Simulation summary

Crystal & Space group & Case & Method & Remark & Energy of formation [eV per atom] & experimental value \\
\hline
TaWMo$_{2}$P$_{4}$ & P$\bar{6}$m2 & - & PBEsol & - & -0.06 & - \\
La$_{2}$YAlO$_{6}$ & P3m1 & - & PBE & - & -3.05 & - \\
GeHfO$_{4}$ & P2$_{1}$/m & - & SevenNet-0 (machine-learned potential) & - & -2.55 & - \\
Ge3Si & P-3m1 & - & PW91 & doubtful: it includes the strain energy of another functional's geometry & 0.03 & - \\
NiCo3Si4 & R3 & - & MACE-MPA-0 (machine-learned potential) & - & -0.58 & - \\
ordered Cd$_{0.5}$Zn$_{0.5}$S & P$\bar{6}$m2 & - & rev-vdW-DF2 & - & -0.46 & - \\
OsFeNi$_{6}$ & C2/m & - & PBE & - & 0.02 & - \\
Ga$_{4}$Al$_{4}$NP$_{7}$ & Cm & - & PBE+D3(BJ) & - & -0.48 & - \\
Ga$_{3}$AlPBi$_{3}$ & Cm & - & WC & - & -0.01 & - \\
ordered Sc$_{0.125}$In$_{0.5}$Al$_{0.375}$N & Pm & - & PET-OMAD-S+D3(BJ) (machine-learned potential) & - & -0.76 & - \\
VAlO$_{3}$ & R32 & - & revPBE & doubtful: it includes the strain energy of another functional's geometry & -2.48 & - \\
ordered Sc$_{0.5}$In$_{0.5}$N & Cm & - & LDA & - & -1.09 & - \\
BiSbSe2Te & R3m & - & MACE-MPA-0+D3(BJ) (machine-learned potential) & - & -0.29 & - \\
CuInHf$_{2}$O$_{6}$ & P4/mmm & - & PBE & - & -2.02 & - \\
PtNiSi4 & R-3m & - & WC & doubtful: it includes the strain energy of another functional's geometry & -0.41 & - \\
B2NSb & Amm2 & - & r2SCAN & doubtful: it includes the strain energy of another functional's geometry & 0.58 & - \\
Sc$_{5}$GaN$_{6}$ & C2/m & - & PBEsol & - & -1.74 & - \\
Ba$_{3}$HfTi$_{2}$O$_{9}$ & Pmm2 & - & SCAN & doubtful: it includes the strain energy of another functional's geometry & -3.58 & - \\
barium hafnium sulfide (BaHfS$_{3}$) & P6$_{3}$/mmc & - & MACE-MPA-0 (machine-learned potential) & - & -1.79 & - \\
ordered NiZnP$_{0.5}$As$_{0.5}$ & P4mm & - & PBE & - & -0.09 & - \\
ZrWO$_{2}$ & P$\bar{6}$ & - & PBE & - & -1.42 & - \\
MgNi$_{2}$P & Pnma & - & revPBE & doubtful: it includes the strain energy of another functional's geometry & -0.54 & - \\
rhombohedral perovskite lanthanum aluminium oxide & - & - & PBE & - & -3.24 & formation enthalpy = -3.7345 eV/atom (perovskite, 298 K) \\
PbSn$_{3}$O$_{4}$ & - & 2D sheet & PBE & doubtful: it includes the strain energy of another functional's geometry & -1.19 & - \\
Fe$_{5}$Mn$_{3}$ & Im$\bar{3}$m & - & LDA & doubtful: it includes the strain energy of another functional's geometry & 0.15 & - \\
Ca$_{5}$Ga$_{2}$As$_{6}$ & Pbam & - & MACE-MPA-0 (machine-learned potential) & - & -0.95 & - \\
Al$_{5}$GaN$_{6}$ & P3m1 & - & PBEsol & - & -1.37 & - \\
Zr$_{3}$Ta$_{3}$In$_{4}$ & Amm2 & - & vdW-DF-cx & doubtful: it includes the strain energy of another functional's geometry & 0.15 & - \\
CuInI$_{4}$ & R$\bar{3}$m & - & MACE-MPA-0 (machine-learned potential) & - & -0.25 & - \\
Bi$_{3}$Pb & Cm & - & PET-OMat-S (machine-learned potential) & - & 0.09 & - \\
HfZrTaN$_{3}$ & P3m1 & - & LDA & - & -1.92 & - \\
Cd$_{3}$Mg$_{3}$SSe$_{5}$ & P3m1 & - & PET-OMAD-S (machine-learned potential) & - & -0.90 & - \\